DFT results

Formula	Symmetry	Case	Method	Formation energy [eV/atom]	expt.
triclinic PbLa₆O₄(PO₄)₄	P-1	-	r2SCAN	-3.21	-
Mg31PtTe24S8	Cmm2	-	HSEsol	-1.08	-
orthorhombic Ag₂PbP₂	Cmcm	-	r2SCAN	0.06	-
fluorite-type ScH2	Fm-3m	no spin	r2SCAN	-0.75	ScH2 (Fm-3m): formation enthalpy -48 kcal/mol (from dissociation pressures)